gaseous AlMe(dmae) (name: (2-dimethylaminoethoxo)(methyl)aluminium) was studied in CCSD(T)//ωB97X-D3(BJ) (remark: not checked against measurements), where its vertical IE equals 6.01 eV, its first adiabatic ionization energy equals 4.90 eV, its vertical EA equals 0.09 eV, its adiabatic electron affinity equals 0.40 eV and its vertical detachment energy of the anion equals 0.78 eV.

Within CCSD(T)//ωB97X-D3(BJ), gaseous NbCl5(AsH3) (name: (arsine)pentachloroniobium) (remark: not checked against measurements) is found to have a vertical IE of 10.32 eV, a vertical EA of 2.67 eV, an adiabatic electron affinity of 3.06 eV and a vertical detachment energy of the anion of 3.28 eV.

gaseous Sc(OAc)3 (name: tris(acetato)scandium) was studied in PBE0-D3(BJ)//ωB97X-D3(BJ) (remark: not checked against measurements), where its vertical IE equals 10.16 eV and its first adiabatic ionization energy (cation relaxes to a rearranged structure) equals 9.46 eV.

gaseous NbF4(OiPr) (name: tetrafluoro(isopropoxo)niobium) was studied in B2GP-PLYP-D3(BJ)//ωB97X-D3(BJ) (remark: not checked against measurements; an electronic state is unsure), where its vertical IE equals 12.01 eV and its vertical EA equals 0.42 eV.

gaseous AlMe2(iPr-amd) (name: (N,N'-diisopropylacetamidinato)dimethylaluminium) was studied in PBE0-D3(BJ)//ωB97X-D3(BJ) (remark: not checked against measurements), where its vertical IE equals 7.63 eV and its first adiabatic ionization energy equals 7.35 eV.

Within r2SCAN-D4//ωB97X-D3(BJ), gaseous Cu(thd)2 (name: bis(2,2,6,6-tetramethyl-3,5-heptanedionato)copper) (remark: not checked against measurements) is found to have a vertical IE of 7.30 eV, a vertical EA of 0.49 eV, an adiabatic electron affinity of 1.11 eV and a vertical detachment energy of the anion of 2.23 eV.

gaseous MnCp(CO)2(NCMe) (name: (acetonitrile)dicarbonyl(cyclopentadienyl)manganese) was studied in r2SCAN-D4//ωB97X-D3(BJ) (remark: not checked against measurements), where its vertical IE equals 6.55 eV and its E(neutral) − E(anion) at the optimised anion geometry (weakly bound fragments) equals 2.30 eV.